Calculated properties

HgZn2S2Te [No. 119], at 3 GPa by HSE06 -> me* 0.14 m_e
SrSnZr2O6 [R3] by r2SCAN (remark: doubtful: two programs disagree under PBEsol) -> me* 2.10 m_e
C7H10O5 [No. 1] by r2SCAN (remark: doubtful) -> me* 4.84 m_e
In2AlGaSe6 [P1] by BEEF-vdW -> me* 0.17 m_e
GaCo2Nb2P [No. 122] by r2SCAN -> me* 0.96 m_e
Na4C4P3N [No. 38] by r2SCAN -> me* 1.33 m_e
GeBi2Te4 [No. 166], -1.2% uniaxial strain along [11-20] by LDA -> me* 0.09 m_e
PbAt2 [No. 166] by r²SCAN+rVV10 -> me* 0.22 m_e
ordered Ga2Sb1.5As3.5 [No. 146] by r2SCAN (remark: doubtful: the gap is so narrow that the bands may be inverted) -> me* 0.15 m_e
GaScYN3 [No. 44] by r2SCAN -> me* 0.39 m_e
Cs3H2F [P-3m1] by mTASK -> me* 0.77 m_e
Ag2MgSiTe4 [No. 121], -1.5% uniaxial strain along [110] by N12 -> me* 0.11 m_e
C6H6F8O6 [No. 15], at 2 GPa by r²SCAN+D3(BJ) -> me* 2.90 m_e
AuSr2P [No. 160], on the lattice of Ba2AuP by N12 -> me* 0.45 m_e
VZnPO6 [No. 8] by PBEsol -> me* 2.16 m_e
elemental fluorine (F) [No. 69], at 2 GPa by HSE06+D3 -> me* 1.33 m_e
Au3NO3Se [No. 161] by PBEsol (remark: doubtful) -> me* 0.78 m_e
SrMgSn2O6 [R3] by mBJ -> me* 0.42 m_e
cyclododecasulfur (elemental sulfur) by rev-vdW-DF2 -> me* 0.60 m_e
ordered Hf0.75Zr0.25O2 [No. 166] by r2SCAN -> me* 1.27 m_e
TaLu2N3O [No. 71] by r2SCAN -> me* 0.24 m_e
C3H6Cl6Si3 [No. 2] by r²SCAN+D3(BJ)-ATM (remark: doubtful) -> me* 2.83 m_e
Al2Te2ClBr [No. 8] by rVV10 -> me* 0.33 m_e
In2Zn2S2Se3 [No. 164] by r²SCAN+D3(BJ) -> me* 0.13 m_e